First-principles data

Within r2SCAN+rVV10 shifted to the HSE06 gap, CaSn₂Te₃ (Immm, no. 71) is found to have a refractive index along the a axis at 589 nm of 5.20, a refractive index along the b axis at 589 nm of 3.04 and an index of refraction for c-polarized light (589 nm) of 5.41.
RbWOBr₄ (C2/m, no. 12) was studied in r2SCAN+U+rVV10, where its Vzz(Rb) equals 3.10 ×10²¹ V/m², its asymmetry parameter of the electric field gradient at Rb equals 1, its unsigned quadrupole coupling constant (QCC) of Rb equals 10.0 MHz, its highest ν_NQR(Rb) equals 5.78 MHz, its Vzz(W) equals -29.2 ×10²¹ V/m² and its asymmetry parameter of the electric field gradient at W equals 0.27.
PdPtZn (I4mm, no. 107) was studied in r2SCAN, where its CIELAB lightness equals 82, its CIELAB a* (+ red, − green) equals 1, its CIELAB b* (+ yellow, − blue) equals 5 and its chroma in the CIE L*a*b* colour space equals 5.
Y₂GaSn (Amm2, no. 38) was studied in r2SCAN, where its total DOS at the Fermi energy calculated with SOC equals 0.64 per eV per atom.
Within r2SCAN, CaMg₂NpO₆ (R3, no. 146) is found to have a computed band gap Eg of 2.17 eV.
Within r2SCAN, RbUO₃Br (P2₁/m, no. 11) is found to have a formation energy relative to the convex hull of 0.0 meV atom⁻¹, an E_coh per atom of 5.52 eV/atom, a crystal density of 5.55 g/cm3 and a formation energy per atom including spin-orbit coupling of -2.862 eV/atom.
Within r2SCAN+rVV10, C7H6BFO2 (P-1) is found to have a ratio of bulk to shear moduli (K/G) of 2.01, a longitudinal acoustic velocity of 3.58 km s⁻¹, a shear sound velocity of 1.96 km s⁻¹, a Debye velocity of 2.19 km s⁻¹, a T_Debye of 309 K and a κph,min of 0.94 W m⁻¹ K⁻¹.
Fe₆ZnGe₆ (P6/mmm, no. 191) was studied in r2SCAN, where its Ge 4p PDOS per atom integrated over occupied states equals 3.0 and its barycentre of the filled part of the Ge 4p band referenced to the Fermi energy equals -4.11 eV.
Within r2SCAN, Hf₃TiIn (Cmcm, no. 63) is found to have a Vzz(Ti) of -1.30 ×10²¹ V/m², an asymmetry parameter of the electric field gradient at Ti of 0.93, an unsigned quadrupole coupling constant (QCC) of Ti of 7.76 MHz, a highest ν_NQR(Ti) of 1.51 MHz, a Vzz(In) of 6.88 ×10²¹ V/m² and an asymmetry parameter of the electric field gradient at In of 0.60.
Tm₃Cu₄Sn₄ (Immm, no. 71) was studied in r2SCAN, where its N_5d(EF) of Tm in states/(eV·Tm atom) equals 0.34, its N_3d(EF) of Cu in states/(eV·Cu atom) equals 0.062, its N_5s(EF) of Sn in states/(eV·Sn atom) equals 0.011 and its N_5p(EF) of Sn in states/(eV·Sn atom) equals 0.16.
Ni₂Rh₂Ir (R3̄m, no. 166) was studied in r2SCAN, where its volume equals 12.8 Å³ per atom.
BaSrCa₂Ni (P4/mmm, no. 123) was studied in r2SCAN, where its bulk elastic modulus equals 20 GPa.
SrYIn₂ (P4/mmm, no. 123) was studied in r2SCAN, where its avg. Bader charge (Sr) equals 1.24 e, its avg. Bader charge (Y) equals 1.47 e and its avg. Bader charge (In) equals -1.35 e.
LiUBr₅ (C2/c, no. 15) was studied in r2SCAN+U shifted to the HSE06 gap, where its long-wavelength refractive index equals 1.78, its clamped-ion dielectric permittivity ε(∞) equals 3.16, its 589 nm refractive index equals 1.82, its long-wavelength birefringence equals 0.045, its birefringence value (Δn) at λ = 589 nm equals 0.053 and its Abbe no. equals 22.
C₉H₉NO₄ (P1̄, no. 2) was studied in r2SCAN+rVV10, where its heat of formation equals -0.27 eV/atom.
Within r2SCAN, CaZn₃Sn₄O₁₂ (Im3̄, no. 204) is found to have a shear elastic modulus of 85.9 GPa, a Young's modulus E of 225 GPa, a Poisson coefficient of 0.31, a crystal density of 6.52 g/cm3, a K of 195 GPa and a universal anisotropy index A^U of 0.21.